First-principles data

Task: estimate the HSE06 on r2SCAN+rVV10 geometries result for a free-standing (001) film of 6 cation layers cut from monoclinic (P21/c) ZrO2 (with 2 × (O replaced by NH) on each face per 27 Å² cell) (remark: not checked against measurements).
Answer: surface energy (mean of both faces, relative to the crystal and free NH3 and H2O at 0 K) 2.7 J/m², energy relative to the bulk monoclinic (P21/c) phase and free NH3 and H2O at 0 K 740.3 meV per cation and energy change from the bare film (per O replaced by NH, taking up NH3 and giving off H2O, negative if favorable) 0.984 eV

Q: What does r2SCAN on r2SCAN+rVV10 geometries give for an isolated slab with 5 metal-atom layers built from bulk P21/c HfO2 in the (111) orientation (uncapped, lattice free to relax in plane, pre-relaxation areas) (remark: not checked against measurements)?
A: The surface energy (mean of both faces) is 1.4 J/m², the energy relative to the bulk monoclinic (P21/c) phase is 435.7 meV per cation and the magnitude of the difference between its faces' vacuum levels is 0.00 eV.

In experiments on Cu (Fm-3m), the mean surface energy is 1.78 J/m².
Task: estimate the r2SCAN+rVV10 on rescaled PBEsol geometries result for the (553) surface of Cu (Fm-3m) (unreconstructed, vicinal to (111)) (remark: not checked against measurements).
Answer: surface energy 2.0 J/m²

Q: What does rev-vdW-DF2 give for a (110)-oriented CoSi2 surface (Fm-3m) (remark: not checked against measurements)?
A: The surface energy is 1.9 J/m².

Task: estimate the r2SCAN+rVV10 result for a free-standing (101) film of 8 cation layers cut from monoclinic (P21/c) Hf0.5Zr0.5O2 (Hf and Zr in alternate planes, bare) (remark: not checked against measurements).
Answer: surface energy (mean of both faces) 2.0 J/m², energy relative to the bulk monoclinic (P21/c) phase 645.0 meV per cation and magnitude of the difference between its faces' vacuum levels 0.01 eV

Task: estimate the rev-vdW-DF2 result for a (111)-oriented Ni2Si surface (Pnma) (outer planes as cut: Ni/Ni/Ni/Ni at depths of 0.0/0.2/0.3/0.4 Å, axes: 5.0 × 3.7 × 7.0 Å) (remark: not checked against measurements).
Answer: surface energy (at mid-range chemical potentials) 2.6 J/m², surface energy (Si-poor limit) 2.4 J/m² and surface energy (Si-rich limit) 2.9 J/m²

Q: What does one-shot HSE06 on r2SCAN+rVV10 orbitals and geometries give for a free-standing (001) film of 7 cation layers cut from θ (C2/m) Al2O3 (indexed on a 11.8 × 2.9 × 5.6 Å cell, bare) (remark: not checked against measurements)?
A: The surface energy (mean of both faces) is 1.8 J/m², the energy relative to the bulk α (corundum, R-3c) phase is 312.5 meV per cation and the energy of the crystal that it was cut from relative to the bulk α (corundum, R-3c) phase is 45.1 meV per cation.

Q: What does RPBE//rev-vdW-DF2 give for the (10-10) surface of Pd2Si (P-62m) (outer planes as cut: Pd/Pd2Si/Pd/Si at depths of 0.0/1.5/3.0/3.4 Å) (remark: not checked against measurements)?
A: The surface energy (at mid-range chemical potentials) is 1.3 J/m².